Computed values

At the optB88-vdW level, Sb3O4I [#123] shows a harmonic mean of the directional hole effective masses of 0.623 m_e.
According to WC, Mg2Cd3SeS4 [#8] has a harmonic mean of the directional hole effective masses of 0.416 m_e.
According to r2SCAN, BaLaCuSe3 [#63] has a harmonic mean of the directional hole effective masses of 0.647 m_e.
At the LDA level, Li3H3As2 [#6] shows a harmonic mean of the directional hole effective masses of 0.536 m_e.